DFT results

Compound  Space group  Case  Theory  Remark  (+1/+2) charge transition level above the VBM [eV]  (+1/+2) charge transition level below the CBM [eV]
ZnGaInO₄  P2/m, monoclinic  complex formed by an O monovacancy and a Mg substitutional on Zn, ordered cations, at the O site with nearest neighbours 3 In + 1 Zn (d_avg = 2.12 Å), spin moment 0 μB in the +2 charge state and 1 μB in the +1 charge state  HSE  one charge is never the lowest (negative U); the pair isn't bound at some charges  2.62  0.40